At the r²SCAN level, Sn replacing Bi in strontium zinc bismuth fluoride SrZnBiF in P4/nmm (1-in-8 replacement) shows a lattice constant a of 4.332 Å, a lattice constant c of 9.685 Å, a ⟨d_NN⟩ (dopant site, 4-fold coordination) of 2.703 Å and a relative change in volume per atom of -0.234 %.
At the r²SCAN level, Y3Ni6Al2 intermetallic in Im-3m shows a lattice constant a of 8.882 Å. Experiment gives it a = 8.94 Å (Ce3Ni6Si2 type).
According to r²SCAN, Zr3Ti3Ge2Si in P31m has a lattice constant a of 7.045 Å and a lattice constant c of 3.758 Å.
According to r²SCAN, ZrNi2Sn intermetallic in P6_3/mmc has a lattice constant a of 4.247 Å, a lattice constant c of 8.115 Å, a density ρ of 8.578 g/cm^3, a mean NN distance of 2.611 Å and a minimum interatomic distance of 2.560 Å. As measured, ZrNi2Sn (MnCu2Al type (Heusler), Fm-3m) has a density of 8.82 g/cm³ (X-ray density, X-ray powder diffraction).
According to r²SCAN, Sc replacing Ca (next to 12 Au and 2 Ca) in Ca2Au3Bi intermetallic in P6/mmm (1-in-12 replacement) has a lattice constant a of 9.646 Å, a lattice constant c of 3.555 Å, a ⟨d_NN⟩ (dopant site, 14-fold coordination) of 3.185 Å and a relative change in volume per atom of -1.111 %.
According to r²SCAN, BaAlP2O8 in P-3m1 has a lattice constant a of 5.068 Å, a lattice constant c of 7.291 Å, a density ρ of 3.627 g/cm^3, a mean NN distance of 1.671 Å and an average distance d_avg from P to the 4 nearest atoms of 1.527 Å.
At the r²SCAN level, rock salt YN shows a lattice constant a of 4.896 Å. When YN (Fm-3m) is measured, a = 4.877 Å (NaCl type, 296 K).
At the r²SCAN level, Se replacing O in antiperovskite Ba3SnO (1-in-8 replacement) shows a lattice constant a of 5.554 Å, a ⟨d_NN⟩ (dopant site, 6-fold coordination) of 3.018 Å and a relative change in volume per atom of 4.875 %.
At the HSE06 level, the radium cadmium phosphide RaCd2P2 in I4/mmm shows a lattice constant a of 4.307 Å, a lattice constant c of 13.87 Å, a density ρ of 6.623 g/cm^3, a mean NN distance of 2.872 Å and a minimum interatomic distance of 2.701 Å.
At the r²SCAN level, Zr replacing Pt in tetragonal PtS (1-in-16 replacement) shows a lattice constant a of 3.507 Å, a lattice constant c of 6.168 Å, a ⟨d_NN⟩ (dopant site, 4-fold coordination) of 2.537 Å and a relative change in volume per atom of 1.580 %.
According to r²SCAN, Sn replacing In (next to 12 Cu, 3 Hf and 1 In) in HfCu8In3 intermetallic in Cm (1-in-9 replacement) has a lattice constant a of 8.595 Å, a b-axis length of 4.969 Å, a lattice constant c of 8.655 Å, a ⟨d_NN⟩ (dopant site, 16-fold coordination) of 2.956 Å and a relative change in volume per atom of 0.178 %.
According to GGA-PBEsol, Cd replacing Sn in Heusler MnCo2Sn (25% Cd doping) has a lattice constant a of 5.885 Å, a ⟨d_NN⟩ (dopant site, 8-fold coordination) of 2.575 Å and a relative change in volume per atom of -0.794 %.
At the GGA-PBEsol level, Bi replacing Te (site 3 of 4) in a sheet of Hf5Se6Te4 (1-in-8 replacement) shows a lattice constant a of 3.753 Å, a b-axis length of 16.46 Å, a thickness between the outermost atoms of 3.932 Å, a ⟨d_NN⟩ (dopant site, 3-fold coordination) of 2.976 Å and a change in the in-plane area per atom of -0.149 %.
At the GGA-PBEsol level, zinc-blende BP in F-43m shows a lattice constant a of 4.521 Å, a density ρ of 3.003 g/cm^3, a mean NN distance of 1.958 Å and an average distance d_avg from P to the 4 nearest atoms of 1.958 Å. Experimentally, it has a = 4.538 Å and a density of 2.97 g/cm³ (cubic).
At the r²SCAN level, Fe substituting for Cu (site 1 of 2) in Zr2PtPdCu2In2 in P-4m2 (1 in 8) shows a lattice constant a of 4.605 Å, a lattice constant c of 6.486 Å, a ⟨d_NN⟩ (dopant site, 8-fold coordination) of 2.809 Å and a relative change in volume per atom of 0.046 %.
At the r²SCAN level, Sb replacing Se (2-fold site) in lead selenide PbSe3 in Pnma (1-in-24 replacement) shows a lattice constant a of 8.769 Å, a b-axis length of 7.583 Å, a lattice constant c of 7.199 Å, a ⟨d_NN⟩ (dopant site, 2-fold coordination) of 2.570 Å and a relative change in volume per atom of 0.269 %.
At the HSE06 level, Cl substituting for Br in a sheet of CaOBr (1 in 8) shows a lattice constant a of 4.433 Å, a b-axis length of 6.355 Å, a thickness between the outermost atoms of 6.104 Å, a ⟨d_NN⟩ (dopant site, 3-fold coordination) of 2.732 Å and a change in the in-plane area per atom of -0.468 %.
According to r²SCAN, Tl replacing Al in molybdenum aluminum carbide Mo3Al2C in P4_132 (1-in-8 replacement) has a lattice constant a of 6.903 Å, a ⟨d_NN⟩ (dopant site, 12-fold coordination) of 2.905 Å and a relative change in volume per atom of 2.039 %.
At the r2SCAN+D3(BJ) level, InGa3Se3S in R3m shows a lattice constant a of 3.772 Å and a lattice constant c of 48.60 Å.
According to HSE06, Mg12La6Zn6AsP17 in P31m has a lattice constant a of 7.178 Å and a lattice constant c of 21.48 Å.
At the r²SCAN level, As replacing Se (next to 1 In and 3 Zn) in zinc indium aluminum selenide Zn3InAlSe6 in R3 (1-in-18 replacement) shows a lattice constant a of 6.927 Å, a lattice constant c of 19.69 Å, a ⟨d_NN⟩ (dopant site, 4-fold coordination) of 2.475 Å and a relative change in volume per atom of -0.064 %.
At the r²SCAN level, SrIrBN in P4/nmm shows a lattice constant a of 3.773 Å, a lattice constant c of 8.055 Å, a density ρ of 8.822 g/cm^3, a mean NN distance of 1.925 Å and a minimum interatomic distance of 1.388 Å.
According to r²SCAN, Al4PAsSb2 in I-4 has a lattice constant a of 5.883 Å and a lattice constant c of 11.68 Å.
At the r²SCAN level, P substituting for N (site 4 of 4) in Ta3Nb5C4N4 in Cm (1 in 12) shows a lattice constant a of 10.09 Å, a b-axis length of 4.450 Å, a lattice constant c of 8.960 Å, a ⟨d_NN⟩ (dopant site, 6-fold coordination) of 2.440 Å and a relative change in volume per atom of 2.322 %.